1. orthorhombic-II HfO2: HSE06 lattice parameter a 5.533 Å, lattice parameter b 3.318 Å, cell length c 6.468 Å, ρ 11.78 g/cm^3, mean distance to the closest neighbouring atom 2.135 Å, shortest nearest-neighbor distance 2.130 Å; vs experiment: HfO2 (phase not stated): density = 10.108 g/cm³ (X-ray diffraction)